First-principles data

crystal & symmetry & system & theory & result \\
\hline
tetragonal GaLi8 & I4/mmm, tetragonal & - & DFT-r2SCAN & theoretical band gap 0.00 eV \\
monoclinic ZnCdGe2O6 & C2/c, monoclinic & - & DFT-HSE06 & theoretical smallest direct band-gap energy Eg,dir 3.61 eV; theoretical fundamental gap including spin–orbit effects 3.51 eV \\
cubic PdTaCu3Te4 & P-43m, cubic & - & r2SCAN+rVV10 & formation enthalpy -0.16 eV/atom \\
monoclinic BaB4N5H & P21/c, monoclinic & - & DFT-r2SCAN & cell volume per atom 12.9 Å³/atom \\
hexagonal Ru6WSi(10-10) & P-6m2, hexagonal & - & DFT-r2SCAN & surface energy per unit area 2.45 J m-2 \\
orthorhombic HfGd2O5 & Cmcm, orthorhombic & - & DFT-r2SCAN & max. atomic moment 6.83 Bohr magnetons; magnetization 0.00 T; ferromagnetic stabilization energy relative to the lowest competing magnetic order -4 meV per magnetic atom \\
Cu2HgSnSeS3 & Cm & (001) surface & DFT-r2SCAN & surface energy per unit area 0.32 J m-2 \\
monoclinic CrCa7Sr8O16 & Cm, monoclinic & - & r2SCAN0 & cell volume per atom 15.1 Å³/atom \\
Zn2P2S6 & C2/m & - & r2SCAN+rVV10 & G-modulus 21 GPa; Young's modulus of elasticity 52 GPa \\
trigonal Mo2HfO8 & P-3m1, trigonal & - & r2SCAN+rVV10 & formation enthalpy -2.55 eV/atom \\
orthorhombic HfGe4O10 & Pnnm, orthorhombic & - & DFT-HSE06 & theoretical band gap 4.92 eV \\
monoclinic InTlS2 & C2/c, monoclinic & Cd_In center & r2SCAN+rVV10, against HSE06's band edges & ionisation energy of the defect's deepest level with respect to the closer band edge 0.41 eV; donor ionization energy ΔED from the conduction band edge 1.74 eV; dopant acceptor level above the VBM 0.41 eV \\